Simulation summary

PBE0 run on MgLa2GeO6 in R-3, at 15 GPa finished: lowest q = 0 optical phonon frequency ν_opt (minus sign if imaginary) = 44.14 cm-1
r2SCAN run on pyrargyrite (Ag3SbS3) in R3c finished: lowest q = 0 optical phonon frequency ν_opt (minus sign if imaginary) = 15.21 cm-1
HISS run on CaAgCuSi2 in I-4m2, at 1.5 GPa finished: lowest q = 0 optical phonon frequency ν_opt (minus sign if imaginary) = 112.5 cm-1
MACE-MPA-0+D3(BJ) (machine-learned potential) run on MgCdZn3Te5 in R3m finished: lowest q = 0 optical phonon frequency ν_opt (minus sign if imaginary) = 20.38 cm-1
r2SCAN run on orthorhombic NiGe in Pnma, -1% uniaxial strain along [001] finished: lowest q = 0 optical phonon frequency ν_opt (minus sign if imaginary) = 105.5 cm-1
r2SCAN run on BaCaPH in P63mc finished: lowest q = 0 optical phonon frequency ν_opt (minus sign if imaginary) = 60.52 cm-1, average high-frequency dielectric constant = 5.457, mean long-wavelength refractive index = 2.336, birefringence (ne − no) = 0.050
r2SCAN run on Pb4CdSTe4 in R-3m, no. 166, +1.6% (0001) biaxial strain, out-of-plane dimension fixed finished: lowest q = 0 optical phonon frequency ν_opt (minus sign if imaginary) = -25.67 cm-1
HSE06 run on Pt3Cd in P4/mmm, no. 123 finished: lowest q = 0 optical phonon frequency ν_opt (minus sign if imaginary) = 70.81 cm-1
PBEsol run on Sc3Ru2Zn in P4/mmm, no. 123 finished: lowest q = 0 optical phonon frequency ν_opt (minus sign if imaginary) = 93.66 cm-1, ρab (phonon-limited, 300 K) = 11.73 uOhm cm, 300 K lattice-scattering resistivity along c = 13.05 uOhm cm, electron-phonon coupling strength λ = 0.361, electron mean free path λ (300 K) = 8.719 nm
PET-OMAD-S (machine-learned potential) run on BaCd2N2 in P-3m1, no. 164 finished: lowest q = 0 optical phonon frequency ν_opt (minus sign if imaginary) = 85.86 cm-1
r2SCAN run on MgInGa4S8 in F-43m, no. 216, -3% [111] uniaxial strain finished: lowest q = 0 optical phonon frequency ν_opt (minus sign if imaginary) = 67.82 cm-1
MACE-MPA-0 (machine-learned potential) run on Hf2Nb2N3 in I4/mmm finished: lowest q = 0 optical phonon frequency ν_opt (minus sign if imaginary) = 98.47 cm-1